Simulation summary

Compound; Symmetry; Case; Method; Remark; Result; observed
Mn2AlB2 MAB phase; -; (100) surface plane, 4.3 Å slab; PBEsol; -; "density of states within about 0.2 eV of the Fermi level 0.598 states/eV per atom; spin polarisation near the Fermi level -11.57 %; largest spin moment on one atom 2.176 μB"; -
HfZrCu2Si4; P4mm; neutral N interstitial, 32-atom cell, from the pure elements; PET-OMat-S (machine-learned potential); -; formation energy 0.17 eV; -
ordered HfSTe0.5Se0.5; -; atomically thin sheet; PBE; -; energy of mixing from HfSSe and HfSTe as such sheets 3.404 meV/atom; -
rock-salt NaI; -; (110) surface plane, 4.5 Å slab; PBE; doubtful: it includes the strain energy of another functional's geometry; surface energy 0.15 J/m²; -
ordered TiNiSi0.25Ge0.75; Pm; -; RPBE; -; density of states within about 0.4 eV of the Fermi level 0.568 states/eV per atom; -
AlPO4; P21; -; HSE06@PBE; -; computed band gap 7.21 eV; AlPO4 (phase not stated): optical gap 8.1 eV
AgFeAs; P4/nmm; (001) surface plane, 12.0 Å slab; r2SCAN; doubtful: it includes the strain energy of another functional's geometry; surface energy 0.83 J/m²; -
ordered In0.5Ga0.5Se; -; neutral selenium vacancy (V_Se) (next to 3 Ga) in a sheet, biaxial strain ε∥ = +2%, cell size 36 atoms; PBEsol; doubtful; electron affinity 4.92 eV; -